tetragonal Ti5Co4Cu (P4/mmm, #123), (110) facet, 6.2 Å slab by r²SCAN (remark: doubtful) => computed bandgap 0.00 eV
rhombohedral RbLi2YCl6 (R-3, #148) by r²SCAN (remark: doubtful) => electron effective mass m* 2.29 m_e